| crystal | symmetry | system | functional | remark | result |
|---|---|---|---|---|---|
| CuLaBaS3 | Pnma | Zn on the Cu site, on 1 of 8 sublattice sites | optPBE-vdW | doubtful: it includes the strain energy of another functional's geometry | ΔE_sub 0.47 eV |
| Ga6NP3As2 | P1 | neutral As vacancy (site 1 of 2), 24-atom cell, from the pure elements | vdW-DF-cx | doubtful: it includes the strain energy of another functional's geometry | energy of formation 1.84 eV |
| PbSr4O5 | I4 | neutral antisite Pb on the Sr sublattice, calculated in a cell of 30 atoms | r2SCAN+rVV10 | - | theoretical largest eigenvalue gap in the neighborhood of the Fermi level 2.987 eV; theoretical HOMO-LUMO gap 2.987 eV |
| SrCaHgP2 | Cmc21 | - | r2SCAN+D4 | - | hole effective mass (harmonic mean over directions) 0.251 m₀ |
| TiHf2NbO8 | P1 | neutral O vacancy (site 4 of 4), 36-atom cell, from the pure elements | HSE06 | doubtful: it includes the strain energy of another functional's geometry | energy of formation 6.02 eV |
| Al4FeY | Pmma | - | r2SCAN | - | unit cell dimension a 7.601 angstrom; unit-cell edge length b 3.993 angstrom; cell length c 6.706 angstrom |
| SrPt4ZnSb | P-1 | neutral Pt interstitial, 42-atom cell, from the pure elements | HSE06 | doubtful: it includes the strain energy of another functional's geometry | energy of formation 2.23 eV |
| ordered MnRu2Sb0.25As0.75 | Pm-3m | - | MACE-MPA-0 (machine-learned potential) | - | volume 14.2 Å3/atom |